Calculated properties

| Compound | Space group | System | Theory | Result |
|---|---|---|---|---|
| Al<sub>4</sub>PAsSb<sub>2</sub> | P3m1, trigonal | fixed Ga<sub>4</sub>PAsSb<sub>2</sub> cell | PBEsol | mean distance to the nearest neighbour 2.490 Å; mean distance from the Al site to its 4 nearest neighbours 2.533 Å |
| GeSi3 | P-6m2 | +1.5% biaxial strain in the (11-20) plane, other dimensions held | PBEsol | mean distance to the nearest neighbour 2.390 Å; shortest distance from Si to its first shell of neighbours 2.383 Å; longest distance from Si to its first shell of neighbours 2.450 Å |
| WAsBr | - | nanosheet, under an in-plane biaxial strain of -0.5% | PBEsol | mean distance to the nearest neighbour 2.582 Å; height between the outermost atoms 3.952 Å; shortest distance from W to its first shell of neighbours 2.562 Å; longest distance from W to its first shell of neighbours 3.081 Å |
| ErS | F-43m | -2.25% biaxial strain in the (001) plane, other dimensions held | PBE | mean distance to the nearest neighbour 2.654 Å; shortest distance from Er to its first shell of neighbours 2.654 Å; longest distance from Er to its first shell of neighbours 2.654 Å |
| matlockite PbFCl | - | (001) plane strained biaxially by -2.25%, remaining dimensions unchanged | PBEsol | mean distance to the nearest neighbour 2.661 Å; shortest distance from Cl to its first shell of neighbours 2.998 Å; longest distance from Cl to its first shell of neighbours 3.484 Å |
| Pb<sub>2</sub>LaTaO<sub>6</sub> | R-3, rhombohedral | fixed Ba<sub>2</sub>LaTaO<sub>6</sub> cell | PBE | mean distance to the nearest neighbour 2.193 Å; mean distance from the Pb site to its 3 nearest neighbours 2.618 Å |
| cooperite (platinum(II) sulfide) | - | +1.8% shear, axes [110] and [001] | r2SCAN | mean distance to the nearest neighbour 2.320 Å; shortest distance from Pt to its first shell of neighbours 2.320 Å; longest distance from Pt to its first shell of neighbours 2.324 Å |
| cadmium chromium sulfide thiospinel | - | fixed MnCr<sub>2</sub>S<sub>4</sub> cell | PBE | mean distance to the nearest neighbour 2.396 Å; mean distance from the Cd site to its 4 nearest neighbours 2.461 Å |
| BaCdSb<sub>2</sub> | I4/mmm, tetragonal | fixed BaMnSb<sub>2</sub> cell | PBE | mean distance to the nearest neighbour 3.130 Å; mean distance from the Cd site to its 4 nearest neighbours 2.931 Å |
| TaSe2 | - | sheet, -3% uniaxial strain along a shortest lattice vector | PBEsol | mean distance to the nearest neighbour 2.569 Å; height between the outermost atoms 3.361 Å; shortest distance from Se to its first shell of neighbours 2.569 Å; longest distance from Se to its first shell of neighbours 2.594 Å; transverse strain in the plane 0.954 % |
| FePtB<sub>2</sub> | Amm2, orthorhombic | fixed FeNiB<sub>2</sub> cell | PBEsol | mean distance to the nearest neighbour 1.917 Å; mean distance from the Pt site to its 7 nearest neighbours 2.143 Å |
| In<sub>2</sub>GaAlAs<sub>4</sub> | Pmm2, orthorhombic | (010) plane strained biaxially by +3.6%, remaining dimensions unchanged | PBEsol | mean distance to the nearest neighbour 2.582 Å; shortest distance from Ga to its first shell of neighbours 2.534 Å; longest distance from Ga to its first shell of neighbours 2.560 Å |
| tantalum nitride (TaN) | P6<sub>3</sub>/mmc, hexagonal | (0001) plane strained biaxially by -4.5%, remaining dimensions unchanged | r2SCAN | mean distance to the nearest neighbour 2.178 Å; shortest distance from N to its first shell of neighbours 2.178 Å; longest distance from N to its first shell of neighbours 2.178 Å |
| SrZrTe<sub>6</sub> | - | nanosheet, under an in-plane biaxial strain of +1.5% | PBEsol | mean distance to the nearest neighbour 3.088 Å; height between the outermost atoms 9.061 Å; shortest distance from Zr to its first shell of neighbours 2.941 Å; longest distance from Zr to its first shell of neighbours 3.216 Å |
| WRu3O8 | P2/m | +4.5% biaxial strain in the (001) plane, other dimensions held | r2SCAN | mean distance to the nearest neighbour 1.972 Å; shortest distance from O to its first shell of neighbours 1.922 Å; longest distance from O to its first shell of neighbours 2.196 Å |
| SrAl<sub>2</sub>TiO<sub>6</sub> | P4/mmm, tetragonal | fixed SrAl<sub>2</sub>ZrO<sub>6</sub> cell | PBE | mean distance to the nearest neighbour 1.989 Å; mean distance from the Ti site to its 12 nearest neighbours 2.509 Å |
| titanium dioxide (TiO<sub>2</sub>) | R32, rhombohedral | fixed SnO<sub>2</sub> cell | PBE | mean distance to the nearest neighbour 1.857 Å; mean distance from the Ti site to its 4 nearest neighbours 1.861 Å |
| NbW2Mo3 | C2/m | +1.6% biaxial strain in the (010) plane, other dimensions held | r2SCAN | mean distance to the nearest neighbour 2.768 Å; shortest distance from W to its first shell of neighbours 2.753 Å; longest distance from W to its first shell of neighbours 2.801 Å |
| strontium nitride hydride (Sr<sub>2</sub>NH) | R-3m, rhombohedral | fixed Sr<sub>2</sub>NF cell | PBE | mean distance to the nearest neighbour 2.638 Å; mean distance from the H site to its 6 nearest neighbours 2.808 Å |
| ZnSiPSb | R3m, rhombohedral | fixed ZnSiPBi cell | PBE | mean distance to the nearest neighbour 2.494 Å; mean distance from the Sb site to its 4 nearest neighbours 2.617 Å |
| tin monoxide (SnO) | - | nanosheet, under an in-plane biaxial strain of +1.2% | r2SCAN | mean distance to the nearest neighbour 2.232 Å; height between the outermost atoms 2.313 Å; shortest distance from O to its first shell of neighbours 2.232 Å; longest distance from O to its first shell of neighbours 2.232 Å |
| Ta<sub>4</sub>NbWCN<sub>5</sub> | Pm, monoclinic | +2.25% [010] uniaxial strain, lateral dimensions fixed | PBE | mean distance to the nearest neighbour 2.085 Å; shortest distance from W to its first shell of neighbours 2.014 Å; longest distance from W to its first shell of neighbours 2.027 Å |
| PbSnSSe | P4/mmm, tetragonal | fixed PbZnSSe cell | PBEsol | mean distance to the nearest neighbour 2.793 Å; mean distance from the Sn site to its 6 nearest neighbours 2.820 Å |
| MoSnSe4 | P-6m2 | on the lattice of MoReSe4 | PBE+D3(BJ) | mean distance to the nearest neighbour 2.625 Å; mean distance from the Sn site to its 6 nearest neighbours 2.739 Å |
| ZrMoN2 | P-3m1 | +3% biaxial strain in the (11-20) plane, other dimensions held | PBEsol | mean distance to the nearest neighbour 2.247 Å; shortest distance from Mo to its first shell of neighbours 2.217 Å; longest distance from Mo to its first shell of neighbours 2.225 Å |
| ZnMnSe<sub>2</sub> | R3m, rhombohedral | fixed CdMnSe<sub>2</sub> cell | PBE | mean distance to the nearest neighbour 2.593 Å; mean distance from the Zn site to its 4 nearest neighbours 2.602 Å |
| FePtNi<sub>4</sub> | P3m1, trigonal | (0001) plane strained biaxially by +1%, remaining dimensions unchanged | PBEsol | mean distance to the nearest neighbour 2.474 Å; shortest distance from Ni to its first shell of neighbours 2.440 Å; longest distance from Ni to its first shell of neighbours 2.675 Å |
| GaAl2N3 | Cm | +1% biaxial strain in the (001) plane, other dimensions held | PBE | mean distance to the nearest neighbour 1.924 Å; shortest distance from Al to its first shell of neighbours 1.906 Å; longest distance from Al to its first shell of neighbours 1.938 Å |
| Sc<sub>8</sub>AlInN<sub>10</sub> | P4/m, tetragonal | +3% shear, axes [110] and [001] | PBEsol | mean distance to the nearest neighbour 2.175 Å; shortest distance from Sc to its first shell of neighbours 2.154 Å; longest distance from Sc to its first shell of neighbours 2.304 Å |
| Li<sub>2</sub>PdIn | F-43m, cubic | fixed Li<sub>2</sub>PdAl cell | PBEsol | mean distance to the nearest neighbour 2.613 Å; mean distance from the In site to its 8 nearest neighbours 2.613 Å |
| Ag<sub>2</sub>InGaS<sub>4</sub> | I-4, tetragonal | +3.6% shear, axes [001] and [100] | PBE | mean distance to the nearest neighbour 2.400 Å; shortest distance from Ga to its first shell of neighbours 2.312 Å; longest distance from Ga to its first shell of neighbours 2.325 Å |
| γ-germanium telluride | - | +2.25% shear, axes [001] and [010] | rev-vdW-DF2 | mean distance to the nearest neighbour 2.869 Å; shortest distance from Ge to its first shell of neighbours 2.869 Å; longest distance from Ge to its first shell of neighbours 3.210 Å |